Computed values

Ba(BF4)2 (No. 12) by DFT (r2SCAN) => Pugh's ductility index (B/G) 2.81, longitudinal wave velocity 4.11 km s⁻¹, S-wave velocity VS 2.02 km s⁻¹, average speed of sound 2.27 km s⁻¹, Debye characteristic temperature 290 K, minimum lattice thermal conductivity 0.84 W/mK
Ca2Au2In3Al (No. 8) by DFT (r2SCAN) => incompressibility 67 GPa